First-principles data

With HSE06 ΔSCF on r2SCAN geometries, we obtain for an O atom (of a hydroxyl; neighbours Zn at 2.04 Å (which has 4 O), Ga at 2.13 Å (6 O), In at 2.47 Å (5 O); H at 0.971 Å; 0.97 Å from the defect) at interstitial H (charge -1; as a hydroxyl; nearest metals Zn at 2.4 Å, Ga at 2.4 Å, In at 2.7 Å, Zn at 2.8 Å and Zn at 2.8 Å) in amorphous mixed oxide of indium, gallium and zinc in the atomic proportions 1:3:2 (remark: a learned potential made the glass; metals trap two of the electrons, and in HSE06 such forms are almost never as stable as charge +1; without the cell's charged background, about 0.2 eV higher per unit of positive charge) a core-level O 1s binding-energy shift (relative to its element's mean in the defect-free film) of 1.10 eV.

Calculations on polar orthorhombic (Pca21) HfO2 with Nd on 6.25% of the cation sites and compensating vacancies on 1.56% of the O sites ((001) film at 0% biaxial strain, one quasi-random Hf30Nd2O63 cell, single domain, axis 1 the long one and 3 along the polarization as counted from fluorite) with LDA (remark: not checked against measurements) yield an elastic constant C11 of 396 GPa, an elastic constant C22 of 388 GPa, an elastic constant C33 of 378 GPa, an elastic constant C23 of 133 GPa, an elastic constant C13 of 130 GPa and an elastic constant C12 of 161 GPa.

With PBEsol on HSE06 geometries, we obtain for a N–Ga defect pair (N_{O}–Ga_{In}) in bixbyite In2O3 (No. 206) (charge +2, spin 1/2, on the In site with 6 O at a mean 2.19 Å, about C1 symmetry, nucleus: O with 1 Ga at 2.05 Å and 3 In at 2.16 to 2.20 Å, 2.92 Å from the atom with the most spin) an isotropic ¹⁷O hyperfine coupling a of -7.58 MHz, an axial ¹⁷O hyperfine coupling b (A∥ = a + 2b) of -4.20 MHz, a quadrupole coupling eQVzz/h of ¹⁷O of -1.48 MHz and a net spin on the atom (in its Voronoi cell) of 0.026 electrons.

With r2SCAN on HSE06 geometries, we obtain for a vacancy–Si defect pair (V_{P}–Si_{Ga}) in GaP (charge -1, spin 1/2, about C1 symmetry, nucleus: Ga with 4 P at 2.36 to 2.37 Å, 3.99 Å from the atom with the most spin) (remark: a lower, rearranged state exists; the isotropic part lacks core polarization; in a test radical the isotropic part was over 25% off the all-electron value) an isotropic ⁶⁹Ga hyperfine coupling a of 120 MHz and an axial ⁶⁹Ga hyperfine coupling b (A∥ = a + 2b) of 6.33 MHz.

With HISS, we obtain for an interstitial C atom close to the interface between Al2O3 and 4H-SiC(0001) (0.6 Å into the amorphous Al2O3 from interface 2, the C face, (000-1), of 4H-SiC against Al2O3, bonded to 1 C + 1 O at charge +2, bonded to 1 Al + 1 C + 1 O at charge -4, Fermi level at the VBM of 4H-SiC, against graphite) (remark: one site in one model; includes a wider rearrangement of the stack; not checked against measurements) a formation energy (charge 0) of -0.14 eV and a formation energy (charge -1) of 3.11 eV.

With r2SCAN+rVV10, we obtain for polar orthorhombic Hf0.5Zr0.5O2 (No. 29) with 1.56% of the anions replaced by C and 1.56% of the O sites vacant to balance charge (unstressed, disorder represented by a single Hf16Zr16CO62 quasirandom cell) a mean Bader charge of Hf of 2.72 e, a mean Bader charge of Zr of 2.66 e, a mean Bader charge of O of -1.36 e and a mean Bader charge of C of -1.98 e.

Calculations on an ordered alloy with Se substituting for 1 of 16 Mo atoms in Mo (No. 229) (Mo15Se (Pm-3m), neutral cell, [100] uniaxial tension with lateral and shear stresses relaxed) with r2SCAN yield a true tensile stress (at 1% tensile strain) of 3.06 GPa, a true tensile stress (at 2.5% tensile strain) of 7.29 GPa, a true tensile stress (at 5% tensile strain) of 13.6 GPa, a true tensile stress (at 7.5% tensile strain) of 18.9 GPa, a true tensile stress (at 10% tensile strain) of 22.8 GPa and a true tensile stress (at 12.5% tensile strain) of 24.9 GPa.

With optB88-vdW//rev-vdW-DF2, we obtain for SiBr3 adsorbed on Si-terminated Mo5Si3(110) (remark: the same calculation in rev-vdW-DF2 missed its lab check) a formation energy (against HBr(g), SiH4(g) and H2(g)) of -3.72 eV.

Calculations on the gas-phase ion-pair formation e⁻ + Pt(CO)2(NCMe) → Pt(CO)(NCMe)⁻ (rearranged) + CO⁺ + e⁻ (NCMe: acetonitrile) with B2GP-PLYP-D3(BJ)//ωB97X-D3(BJ) (remark: not checked against measurements) yield a thermochemical threshold energy at 0 K of 14.25 eV.

With r2SCAN, we obtain for a Ga atom (bonded to 4 O; 3.45 Å from the defect) at an O vacancy holding two H (charge 0; as two H on metals; the missing O was bonded to 3 Ga; nearest metals Ga at 1.7 Å, Ga at 1.9 Å, Ga at 2.1 Å, Zn at 2.9 Å and Ga at 3.0 Å) in gallium zinc oxide (amorphous, 5 Ga per 1 Zn) (remark: such values missed their lab check; a learned potential made the glass) a quadrupole coupling C_Q of ⁷¹Ga of 19.3 MHz and a field-gradient asymmetry η of 0.27.

Calculations on an O vacancy near the interface of monoclinic HfO2(001) on amorphous SiO2 (6.0 Å into the amorphous SiO2 from interface 1, total charge 0, reaction: Si-Si + HCl → Si-Cl + H-Si) with r2SCAN+rVV10 (remark: one path at one site in one model; the reactants have a lower arrangement; not checked against measurements) yield an energy of the initial state relative to the neutral site alone and HCl in the gas of -0.05 eV.

With r2SCAN, we obtain for F at an interstitial site in amorphous In-Ga-Zn oxide (In:Ga:Zn = 1:4:1 at. ratio) (site where it relaxes to a fluoride ion in the -1 charge state, F coordinated to Ga (1.88 Å) and In (2.18 Å), Fermi level at the CBM, relative to ½F2) (remark: a learned potential made the glass; not checked against measurements; one site in one model) a formation energy (charge -1) of -3.85 eV.

Calculations on an In atom (bonded to 5 O; 3.66 Å from the defect) at an O vacancy holding two H (charge 0; as two H on metals; the missing O was bonded to 3 In and 1 Zn; nearest metals In at 2.1 Å, In at 2.1 Å, Zn at 2.3 Å, In at 2.5 Å and Zn at 2.9 Å) in amorphous mixed oxide of indium, gallium and zinc in the atomic proportions 3:1:1 with LAK on r2SCAN geometries (remark: such values missed their lab check, which had only other elements; a learned potential made the glass) yield a quadrupole coupling C_Q of ¹¹⁵In of 197 MHz.

Calculations on the nitrogen vacancy with added chlorine near the interface between Si3N4 and (001) silicon (Si side of interface 1, d = 0.1 Å) with r2SCAN (remark: one site in one model; one charge is only metastable; the defect moves or rebonds away from this site; includes a wider rearrangement of the stack; the same calculation in HSE06 missed its lab check) yield a transition level above valence band of Si (+2/0) of -0.14 eV, a transition level above valence band of Si (+1/0) of -0.21 eV, a transition level above valence band of Si (0/-1) of 1.72 eV and a transition level above valence band of Si (0/-2) of 1.45 eV.

With r2SCAN on HSE06 geometries, we obtain for Y at the Zr position (Y_{Zr}) in zircon (ZrSiO4) (charge +1, spin 1, about C1 symmetry, nucleus: Zr with 8 O at 2.06 to 2.31 Å, 7.08 Å from the atom with the most spin) (remark: the isotropic part is numerically unsure by about 3 MHz; the isotropic part lacks core polarization; in a test radical the isotropic part was over 25% off the all-electron value) an isotropic ⁹¹Zr hyperfine coupling a of 4.34 MHz.

Calculations on 4-hydroxypent-3-en-2-one adsorbed on the bare Nb(110) surface (coverage 0.81 per nm², reacted: split into C5H7O2 (on Nb) and H (on Nb), 1 O-H bond opened) with r2SCAN+rVV10 (remark: this method missed its lab check; other products may be lower) yield a reactive adsorption energy from the gas (negative if exothermic) of -5.25 eV.